Simulation summary

compound; space group; case; method; calculated energy band gap [eV]
tetragonal Li2PtF6; #136; (100) slab, 4.6-Å-thick slab; HSE06; 2.71
monoclinic Sr5AgO6; #12; (010) slab, 10.5-Å-thick slab; r2SCAN+D4; 0.00
Zr2ZnAl; I4/mmm; (100) surface, 10.7 Å film; TASK; 0.00
tetragonal Sr8Ag; #139; (101) slab, 8.4-Å-thick slab; HSE06; 0.00
monoclinic La2AgP2O; #12; (110) slab, 4.0-Å-thick slab; HSE06; 1.16
monoclinic CuZnGaS3; #8; -; r2SCAN+D4; 1.01
CdSbI; P21/m; sheet, 1 layer; TASK; 0.95
Zr4GeC2As; -; film, in (11-20) orientation,, about 8 Å thick, with titanium in place of the outermost zirconium; HSE06; 0.00